DFT results

PBEsol predicts that TiSiO4 (Cmmm, no. 65) has a mh* (harmonic average over directions) of 1.791 mₑ, a Voigt–Reuss–Hill shear modulus of 149.7 GPa, a Young's modulus E in the Hill approximation of 375.9 GPa, a Hill-averaged Poisson ratio of 0.256 and a longitudinal acoustic velocity (polycrystalline average) of 10.35 km s⁻¹.

r2SCAN+D4 predicts that Al6PAs5 (C222, no. 21) has a mh* (harmonic average over directions) of 0.282 mₑ.

vdW-DF3-opt2 predicts that Ag3AuSe2 (silver gold selenide) (R32, no. 155) has a mh* (harmonic average over directions) of 0.745 mₑ.

WC predicts that CaSnO2 (calcium tin oxide) (Pmmn, no. 59) has a mh* (harmonic average over directions) of 0.819 mₑ.

N12 gives ZnInGaSe4 (I-4) a mh* (harmonic average over directions) of 0.291 mₑ, a Voigt–Reuss–Hill shear modulus of 22.32 GPa, a Young's modulus E in the Hill approximation of 55.77 GPa, a frequency of the highest optical mode at Γ in the computed cell of 256.4 1/cm, a mixing enthalpy with respect to I-42m ZnIn2Se4 and I-42m ZnGa2Se4 of -1.180 meV per atom and a Hill-averaged Poisson ratio of 0.250.

r2SCAN predicts that Na3CuAgAuC6 (Cm) has a mh* (harmonic average over directions) of 1.140 mₑ, a frequency of the highest optical mode at Γ in the computed cell of 2020 1/cm and a mixing enthalpy with respect to C2/m Na3Ag2AuC6 and C2/m Na3Cu2AuC6 of 0.706 meV per atom.

r2SCAN+rVV10 predicts that Mo2O2Br7Cl (P1, no. 1) (remark: doubtful) has a mh* (harmonic average over directions) of 2.297 mₑ.

r2SCAN+D3(BJ)-ATM gives MgBiS2I (C2/m) a mh* (harmonic average over directions) of 0.807 mₑ.

AM05 gives Sr2AlVO6 (strontium aluminum vanadium oxide) (Fm-3m, no. 225) a mh* (harmonic average over directions) of 1.071 mₑ.

r2SCAN predicts that Ba2SeH2 (P-3m1) has a mh* (harmonic average over directions) of 0.708 mₑ.

r2SCAN gives Sc2InAlN4 (C2/m) a mh* (harmonic average over directions) of 0.656 mₑ.

r2SCAN predicts that Cs2Y2S3Te (P3m1, no. 156) has a mh* (harmonic average over directions) of 0.500 mₑ.

PBEsol predicts that CdZn5S5Se (P3m1) has a mh* (harmonic average over directions) of 0.405 mₑ, a Voigt–Reuss–Hill shear modulus of 29.30 GPa, a Young's modulus E in the Hill approximation of 77.43 GPa, a single-crystal elastic constant C11 of 112.3 GPa and a single-crystal elastic constant C12 of 54.87 GPa.

MS0 gives SnGe3Si2N8 (R-3m, no. 166) a mh* (harmonic average over directions) of 0.671 mₑ.

optB86b-vdW predicts that Ag2MgHgF6 (silver magnesium mercury fluoride) (R-3, no. 148) (remark: doubtful) has a mh* (harmonic average over directions) of 8.454 mₑ.

GLLB-SC predicts that Mg3SeTe2 (I-4m2, no. 119) has a mh* (harmonic average over directions) of 0.565 mₑ.